{"formula": "NiPt3", "sg": "R-3m, no. 166", "xc": "DFT-r2SCAN", "d ln M/d ln V": 0.76, "incompressibility K [GPa]": 242}
{"formula": "Fe5Rh2Pt", "sg": "I4/mmm, no. 139", "xc": "DFT-r2SCAN", "d ln M/d ln V": 0.39, "incompressibility K [GPa]": 200}